Computed values

LaAu6Si2 in P4/mmm, neutral Si vacancy, 36-atom cell; r2SCAN+D4; density of states within about 0.4 eV of the Fermi level: 0.321 states/eV per atom
fcc Ir in Fm-3m, Mo substituting for Ir, 1 in 27; r2SCAN+SOC; density of states within about 0.4 eV of the Fermi level: 0.789 states/eV per atom
Mg5PdZn2 in Fmmm, Ni at the Pd position, substituted fraction x = 1/4; DFT-PBEsol; density of states within about 0.4 eV of the Fermi level: 0.334 states/eV per atom
IrCo5Ni4 in P3m1, Pd at the Ni position (site 2 of 4), 8.33% Pd substitution; DFT-PBEsol (remark: doubtful); density of states within about 0.4 eV of the Fermi level: 1.188 states/eV per atom; spin polarisation near the Fermi level: -47.48 %; net spin moment of the cell: 32.62 μB
ordered Ba0.5Ca0.5IrN in P-4m2, neutral Ir vacancy defect, simulation box of 24 atoms; DFT-PBEsol; density of states within about 0.4 eV of the Fermi level: 0.281 states/eV per atom
LaAg3Al in I4mm, In at the Al position, substituted fraction x = 1/5; DFT-PBEsol; density of states within about 0.4 eV of the Fermi level: 0.684 states/eV per atom
Sr3Ti2O6 in I4/mmm, N at the O position (next to 1 Ti), 16.7% N substitution; DFT-r2SCAN; density of states within about 0.4 eV of the Fermi level: 0.269 states/eV per atom
Ba4AsSe2 in P21/m, neutral Se-on-As antisite, 28-atom cell; DFT-PBEsol; density of states within about 0.4 eV of the Fermi level: 0.592 states/eV per atom
NbMnFeAl in F-43m; r2SCAN+rVV10; density of states within about 0.4 eV of the Fermi level: 0.547 states/eV per atom; spin polarisation near the Fermi level: -17.34 %; largest spin moment on one atom: 3.467 μB
Cr3Si-type Nb3Al; r2SCAN+SOC; density of states within about 0.4 eV of the Fermi level: 1.206 states/eV per atom
Ti6NbMoC4 in R3m, neutral Ti vacancy defect (site 1 of 2), simulation box of 24 atoms; r2SCAN+SOC; density of states within about 0.4 eV of the Fermi level: 0.603 states/eV per atom
NaCl-type InSe, Hf at the In position, substituted fraction x = 1/16; DFT-r2SCAN; density of states within about 0.4 eV of the Fermi level: 0.412 states/eV per atom